DFT results

r2SCAN predicts that SmNiRuGe2 (I-4m2) has a volume of 17.5 Å3/atom.